Computed values

formula & symmetry & method & calculated band gap [eV] \\
\hline
C8H24F6N2Tc & R-3 & DFT-HSE06 & 4.55 \\